NbTaTi2C4(110) (P4mm, No. 99) (8.8 Å film) was studied in GAM (remark: doubtful: it includes the strain energy of another functional's geometry), where its surface energy γ equals 1.15 J m-2.

Cu2CaAs2(11-20) (P-3m1, No. 164) (4.0 Å film) was studied in PET-OMAD-S (machine-learned potential), where its surface energy γ equals 0.70 J m-2.

Zn3Ca2Sr2(10-11) (R-3m, No. 166) (8.9 Å film) was studied in optPBE-vdW, where its surface energy γ equals 0.63 J m-2.

AgHfSc(100) (Pnma, No. 62) (9.5 Å film) was studied in PET-OMAD-S (machine-learned potential), where its surface energy γ equals 1.73 J m-2.

Ti2WO6(10-10) (P-31m, No. 162) (8.6 Å film) was studied in HSE06 (remark: doubtful: it includes the strain energy of another functional's geometry), where its surface energy γ equals 1.15 J m-2.

The (101) surface of Mg2Zr2Zn (I4/mmm) (9.3 Å film) was studied in r²SCAN+D3(BJ), where its surface energy γ equals 1.91 J m-2.

Ca2AsH(100) (P4/nmm, No. 129) (8.7 Å film) was studied in PBEsol, where its surface energy γ equals 0.68 J m-2.

Within r²SCAN, Ag4TeSe5(110) (I4/m, No. 87) (18.5 Å film) is found to have a surface energy γ of 0.41 J m-2.

Within PET-OMAD-S (machine-learned potential), the (100) surface of Zr2TaSi2 (P4/mbm) (10.2 Å film) is found to have a surface energy γ of 2.53 J m-2.

NiPd3Fe2(100) (C2/m, No. 12) (7.9 Å film) was studied in r²SCAN, where its surface energy γ equals 1.85 J m-2.

Pb3Mg2S3Se2(11-20) (R3m, No. 160) (8.1 Å film) was studied in PBEsol (remark: doubtful: the cells may differ in a second way, such as a distortion that only some of them made, so their differences needn't come from the stated change), where its surface energy γ equals 0.42 J m-2.

Al3Ni2CoZr3(10-10) (P-62m, No. 189) (11.7 Å film) was studied in HSE12 (remark: doubtful: it includes the strain energy of another functional's geometry), where its surface energy γ equals 2.20 J m-2.

Within PBEsol, the (010) surface of La2Fe2Al2C (C2/m) (8.4 Å film) is found to have a surface energy γ of 1.71 J m-2.

SnAuEr(10-10) (P6_3mc, No. 186) (4.0 Å film) was studied in r²SCAN, where its surface energy γ equals 1.08 J m-2.

The (110) surface of Au3AgCu2 (P4/mmm) (8.0 Å film) was studied in EAM (force field), where its surface energy γ equals 1.23 J m-2.

The (010) surface of W3Mo2Ni (Amm2) (9.7 Å film) was studied in r²SCAN, where its surface energy γ equals 3.29 J m-2.